| compound | space group | functional | result |
|---|---|---|---|
| HgBa2CuO4 | P4/mmm | PW91 | density of states within about 0.2 eV of the Fermi level 0.089 states/eV per atom |
| orthorhombic aluminum lead tantalum oxide AlPb2TaO6 | Amm2 | DFT-PBE | volume 12.6 Å³ per atom |